Simulation summary

Within DFT-PBE, orthorhombic iridium monosilicide is found to have a DOS near E$_F$ (about ±0.4 eV) of 0.382 states/eV per atom. Within PBE+D3, SnGeSe$_4$ (space group P$\bar{3}$m1) (shear strain of +3% between the [0001] and [1$\bar{1}$00] directions) is found to have a DOS near E$_F$ (about ±0.4 eV) of 0.278 states/eV per atom, a ΔE vs. the undeformed cell of -0.774 meV atom⁻¹ and a τ of -0.113 GPa. the zirconium titanium nitride Zr$_5$TiN$_6$ (space group C2/m) was studied in DFT (r2SCAN), where its DOS near E$_F$ (about ±0.4 eV) equals 0.353 states/eV per atom. Within DFT-PBE, the tungsten vanadium oxide WVO$_4$ (space group P2$_1$/c) ((010) in-plane biaxial strain of +1.6%) is found to have a DOS near E$_F$ (about ±0.4 eV) of 0.538 states/eV per atom, a spin polarisation of the electronic states near the Fermi level of 35.23 %, a maximum atom-resolved spin moment of 1.916 Bohr magnetons, a ΔE vs. the undeformed cell of 3.426 meV atom⁻¹ and an average in-plane stress (tensile positive) of 3.414 GPa. IrCS$_4$ (space group P2$_1$/c) (+1.5% [100] uniaxial strain) was studied in DFT-PBEsol, where its DOS near E$_F$ (about ±0.4 eV) equals 0.140 states/eV per atom, its ΔE vs. the undeformed cell equals 1.472 meV atom⁻¹ and its longitudinal stress in uniaxial tension (+) or compression (−) equals 1.884 GPa. the hafnium zirconium niobium oxide HfZr$_2$NbO$_8$ (space group P$\bar{4}$m2) (P = 8 GPa) was studied in DFT-PBEsol (remark: doubtful), where its DOS near E$_F$ (about ±0.4 eV) equals 0.250 states/eV per atom. the Pt-Pd compound PtPd$_2$ (space group Fmmm) was studied in r2SCAN+SOC (remark: doubtful), where its DOS near E$_F$ (about ±0.4 eV) equals 1.476 states/eV per atom. Ti (space group R-3m) was studied in PW91, where its DOS near E$_F$ (about ±0.4 eV) equals 1.416 states/eV per atom. Within DFT (r2SCAN), the tungsten molybdenum nitride W$_3$Mo$_5$N$_8$ (space group P$\bar{3}$m1) ((0001) in-plane biaxial strain of -3%) is found to have a DOS near E$_F$ (about ±0.4 eV) of 0.346 states/eV per atom and an average in-plane stress (tensile positive) of -26.72 GPa. tin diselenide (space group Fd$\bar{3}$m) (at the lattice parameters of SnS$_2$) was studied in DFT-PBEsol, where its DOS near E$_F$ (about ±0.4 eV) equals 0.309 states/eV per atom. Zr$_4$Ni$_4$GeSi$_3$ (space group Pm) was studied in LDA (VWN), where its DOS near E$_F$ (about ±0.4 eV) equals 0.487 states/eV per atom. Within DFT (LDA), the zinc telluride ZnTe$_5$ (space group Pmna) (remark: doubtful) is found to have a DOS near E$_F$ (about ±0.4 eV) of 0.526 states/eV per atom. Within WC, tantalum carbide (space group P6$_3$mc) is found to have a DOS near E$_F$ (about ±0.4 eV) of 0.424 states/eV per atom. the tantalum niobium oxide TaNbO$_4$ (space group P$\bar{4}$2$_1$m) was studied in PBE+U, where its DOS near E$_F$ (about ±0.4 eV) equals 0.443 states/eV per atom. the platinum nickel silicide PtNi$_3$Si$_4$ (space group Pmc2$_1$) was studied in DFT (LDA), where its DOS near E$_F$ (about ±0.4 eV) equals 0.276 states/eV per atom. Within DFT (r2SCAN), Co4B3 (space group C2/c) (+1% uniaxial strain along [001]) is found to have a DOS near E$_F$ (about ±0.4 eV) of 0.758 states/eV per atom, a spin polarisation of the electronic states near the Fermi level of -53.98 % and a maximum atom-resolved spin moment of 1.138 Bohr magnetons.